{"formula": "half-Heusler TiCoSb", "sg": "F-43m", "xc": "DFT (PBEsol)", "lowest optical phonon at the zone centre (negative if imaginary) [cm⁻¹]": 238.6, "mean electronic relative permittivity": 19.83, "long-wavelength refractive index (mean over directions)": 4.453, "birefringence (extraordinary less ordinary index)": 0.000}